Computed values

We ran r²SCAN on GaNi5Si (P4/mmm) and found that its worst-axis ρ_0λ is 13.8 ×10⁻¹⁶ Ω m² and its current spin polarisation P is 8 %.
We ran r²SCAN on Ga16Co3Zr4 (P4/mmm) and found that its worst-axis ρ_0λ is 39.6 ×10⁻¹⁶ Ω m².
When AgIr4B3 (Pmmm) is calculated with r²SCAN, the worst-axis ρ_0λ is 62.8 ×10⁻¹⁶ Ω m².
When AsTe (P-3m1) is calculated with r²SCAN+rVV10, the worst-axis ρ_0λ is 568 ×10⁻¹⁶ Ω m².
We ran r²SCAN on Ga2MoNb3C2 (P3m1) and found that its worst-axis ρ_0λ is 55.4 ×10⁻¹⁶ Ω m².
When Ti3Zr3SiAs2 (P-62m) is calculated with r²SCAN, the worst-axis ρ_0λ is 44.5 ×10⁻¹⁶ Ω m².
When La6FeGe2 (P-62m) is calculated with r²SCAN, the worst-axis ρ_0λ is 57.2 ×10⁻¹⁶ Ω m².
We ran r²SCAN on Pd4LaP2 (P4_2/mnm) and found that its worst-axis ρ_0λ is 18.9 ×10⁻¹⁶ Ω m².
We ran r²SCAN on Ti6PdN4 (Cmcm) and found that its worst-axis ρ_0λ is 38.2 ×10⁻¹⁶ Ω m².
We ran r²SCAN on Zn4PtRh3 (P4/mmm) and found that its worst-axis ρ_0λ is 16.5 ×10⁻¹⁶ Ω m².
We ran r²SCAN on SnIn4La5 (P4/mmm) and found that its worst-axis ρ_0λ is 39.9 ×10⁻¹⁶ Ω m².
We ran r²SCAN on Ir4HfY3 (P4/mmm) and found that its worst-axis ρ_0λ is 37.2 ×10⁻¹⁶ Ω m².
When Zn8PtIr2 (Cmmm) is calculated with r²SCAN, the worst-axis ρ_0λ is 20.5 ×10⁻¹⁶ Ω m².
We ran r²SCAN on Al2ScY2 (Immm) and found that its worst-axis ρ_0λ is 47.0 ×10⁻¹⁶ Ω m² and its current spin polarisation P is 55 %.
When RhMoW (I4mm) is calculated with r²SCAN, the worst-axis ρ_0λ is 13.1 ×10⁻¹⁶ Ω m².
We ran r²SCAN on GaAuSr2 (P2_1/m) and found that its worst-axis ρ_0λ is 79.1 ×10⁻¹⁶ Ω m².
We ran r²SCAN on CuIr3Y4 (P4/mmm) and found that its worst-axis ρ_0λ is 16.0 ×10⁻¹⁶ Ω m² and its current spin polarisation P is 28 %.
We ran r²SCAN on AlIr2Mg2 (Immm) and found that its worst-axis ρ_0λ is 22.3 ×10⁻¹⁶ Ω m².
We ran r²SCAN on Ga4PtPd (P4/mmm) and found that its worst-axis ρ_0λ is 9.01 ×10⁻¹⁶ Ω m².
We ran r²SCAN on Cu5Pd2Rh (I4/mmm) and found that its worst-axis ρ_0λ is 14.6 ×10⁻¹⁶ Ω m² and its current spin polarisation P is 29 %.
We ran r²SCAN on Sc6Ge2SbSe3 (C2/m) and found that its worst-axis ρ_0λ is 41.8 ×10⁻¹⁶ Ω m².
When Pt3CaP (I4mm) is calculated with r²SCAN, the worst-axis ρ_0λ is 17.0 ×10⁻¹⁶ Ω m².
We ran r²SCAN on InZn2Ta (P4/mmm) and found that its worst-axis ρ_0λ is 18.5 ×10⁻¹⁶ Ω m².
When Pt2MnMg (Cmmm) is calculated with r²SCAN, the worst-axis ρ_0λ is 18.9 ×10⁻¹⁶ Ω m².
When Fe17Ce2H3 (R-3m) is calculated with r²SCAN, the worst-axis ρ_0λ is 27.4 ×10⁻¹⁶ Ω m² and the current spin polarisation P is 82 %.
We ran r²SCAN on SrScPt2In (I-4m2) and found that its worst-axis ρ_0λ is 17.3 ×10⁻¹⁶ Ω m².
When Ti5AgSb3 (P63/mcm) is calculated with r²SCAN, the worst-axis ρ_0λ is 37.9 ×10⁻¹⁶ Ω m² and the current spin polarisation P is -15 %.
When Y3La5P8 (R-3m) is calculated with r²SCAN+rVV10, the worst-axis ρ_0λ is 400 ×10⁻¹⁶ Ω m².
We ran r²SCAN on Zn11AgSr (C2/m) and found that its worst-axis ρ_0λ is 14.9 ×10⁻¹⁶ Ω m².
We ran r²SCAN on Y6SbS5 (C2/m) and found that its worst-axis ρ_0λ is 23.8 ×10⁻¹⁶ Ω m².
When Sn2In2Ag7 (C2/m) is calculated with r²SCAN, the worst-axis ρ_0λ is 16.1 ×10⁻¹⁶ Ω m².
We ran r²SCAN on Ga3La3Si (Imm2) and found that its worst-axis ρ_0λ is 57.3 ×10⁻¹⁶ Ω m² and its current spin polarisation P is 39 %.